First-principles data

## NbPt3 [Pmmn]
DFT-PBE results
calculated energy band gap: 0.00 eV

## ScBeSi [P63/mmc]
DFT-r2SCAN results
calculated energy band gap: 0.00 eV

## SeTe [P3_221]
DFT-HSE06 results
calculated energy band gap: 1.14 eV
lab value: Se0.5Te0.5 (alloy, P3121): optical gap 0.75 eV (approximate, nominal composition, optical absorption)

## ZnCrF8 [R-3]
DFT-HSE06 results
calculated energy band gap: 1.47 eV

## CeLa2O5 [R-3m]
DFT-HSE06 results
calculated energy band gap: 3.59 eV

## Ba2CuSi [P6_3/mmc]
DFT-r2SCAN results
calculated energy band gap: 0.00 eV

## Ge2I2Te [R-3m]
HSE06+D3 results
calculated energy band gap: 1.52 eV

## Ac2O9Zr3 [Pmma]
DFT-HSE06 results
calculated energy band gap: 5.14 eV

## HgZr [P4/mmm]
DFT-r2SCAN results
calculated energy band gap: 0.00 eV

## AsCdK [P4/nmm]
r2SCAN+rVV10 results
calculated energy band gap: 0.65 eV

## CsNaO6V2 [C2/c]
DFT-HSE06 results
calculated energy band gap: 4.80 eV

## BeK4P2 [R-3m]
GW (G0W0 from r2SCAN) results
calculated energy band gap: 2.51 eV

## OPS3Tl3 [R3m]
r2SCAN+rVV10 results
calculated energy band gap: 0.55 eV

## LiScO2 [I41/amd]
DFT-HSE06 results
calculated energy band gap: 5.75 eV

## Br2Cd3Se2 [Pmc2_1]
r2SCAN+rVV10 results
calculated energy band gap: 1.66 eV

## Cl5H4K [I-42m]
DFT-HSE06 results
calculated energy band gap: 6.97 eV